With r²SCAN+rVV10, we obtain for C20H28CoN4O12 [P-1] a spontaneous magnetization of 0.062 T. Calculations on C2MgNaO6 [R-3] with r2SCAN yield a spontaneous magnetization of 0.11 T and a spin polarization at E_F of -100 %. With r²SCAN+U, we obtain for O16P4V3 [P21/c] a spontaneous magnetization of 0.12 T. Calculations on Rb3Cr2NpSe6 [C2/m] with r²SCAN+rVV10 yield a spontaneous magnetization of 0.36 T. With r2SCAN, we obtain for Ni5Si [Cm] a spontaneous magnetization of 0.29 T and a spin polarization at E_F of -54 %. Calculations on AlIr3Sc4 [P4/mmm] with r2SCAN yield a spontaneous magnetization of 0.015 T and a spin polarization at E_F of 31 %. With r²SCAN+U+rVV10, we obtain for Br8KV2 [C2/m] a spontaneous magnetization of 0.091 T and a spin polarization at E_F of 100 %. Calculations on Al2CoIr2Ti2V [P-4m2] with r2SCAN yield a spontaneous magnetization of 0.42 T and a spin polarization at E_F of 100 %.